According to ωB97X-D3(BJ), the formation of GeCl3SiHCl2 from GeCl4 and SiHCl via gas-phase insertion has a distance in the product between the formerly bonded Ge and Cl atoms of 3.53 Å, a Mayer bond order (MBO) of the cleaved Ge–Cl bond in the product of 0.00, a product Ge-Si bond length (bond formed by the reaction) of 2.36 Å, a Mayer bond index for the Ge-Si bond formed in the product of 0.84, a product Si-Cl bond length (bond formed by the reaction) of 2.03 Å and a Mayer bond index for the Si-Cl bond formed in the product of 1.22. According to ωB97X-D3(BJ), the transition state of the gas-phase protolysis GeCl4 + CH3CH(CH3)OH → GeCl3OCH(CH3)2 + HCl (singlet path) has a Ge-Cl distance (breaking bond) of 2.76 Å, a MBO of the breaking Ge–Cl bond of 0.40, a H-O distance (breaking bond) of 1.13 Å, a MBO of the breaking H–O bond of 0.53, a Ge-O distance (forming bond) of 1.85 Å and a Mayer bond order between the bond-forming Ge and O atoms of 0.77. According to ωB97X-D3(BJ), the reactant complex (RC) of the protolysis GeCl(OH)3(g) + H2O(g) → Ge(OH)4(g) + HCl(g) (in the singlet electronic state) has a r(Ge–Cl) of the scissile bond of 2.12 Å, a Ge-Cl MBO (bond broken on reaction) of 1.07, a r(H–O) of the scissile bond of 0.97 Å, a H-O MBO (bond broken on reaction) of 0.97, a separation of the germanium and oxygen atoms between which the reaction forms a bond of 3.43 Å and a Ge–O Mayer BO (bond made in the reaction) of 0.04. At the ωB97X-D3(BJ) level, the gas-phase ligand exchange GeCl4 + SiF4 → GeCl3F + SiClF3 shows a d(Ge-Cl) for the reacting bond of reactant 1 of 2.11 Å, a first-reactant Mayer bond order for the Ge–Cl bond that undergoes reaction of 1.12, a Hirshfeld stockholder charge of the first reactant's germanium atom of 0.42 e, a R_Si–F (reacting bond in reactant 2) of 1.57 Å, a Si-F Mayer BO (reacting bond, reactant 2) of 1.20 and a charge on the silicon centre in the second reactant by Hirshfeld partitioning of 0.69 e.